Simulation summary

| formula | space group | system | method | remark | result |
|---|---|---|---|---|---|
| cubic diamond (carbon) | - | defect pair of Mg on a lattice site and H at an interstitial site, net magnetization 2 μB (q = +1), 1 μB (q = 0) | DD-r2SCAN | such values missed their lab check | emission width at 0 K (electron capture at charge +1) 0.28 eV; emission width at 0 K (hole capture at charge 0) 0.25 eV |
| β-gallium sesquioxide | C2/m, #12 | Ca at the Ga position, 6-coordinate Ga site, mean Ga–O bond length 2.00 Å, spin-only moments 1 μB (charge 0) and 0 μB (charge -1) | HISS | such values missed their lab check | emission width at 0 K (electron capture at charge 0) 0.59 eV |
| elemental silicon | - | defect pair of Pt on a lattice site and O at an interstitial site, net magnetization 1 μB (q = +1), 0 μB (q = 0) | HSE06 hybrid DFT | such values missed their lab check | emission width at 0 K (electron capture at charge +1) 0.12 eV |
| tetragonal rutile tin(IV) oxide | - | Os at the Sn position, overall spin moment 2 μB when the defect charge is +2, 3 μB when it is +1, metastable arrangement when it is +2 | DD-r2SCAN | such values missed their lab check | emission width at 0 K (electron capture at charge +2) 0.54 eV |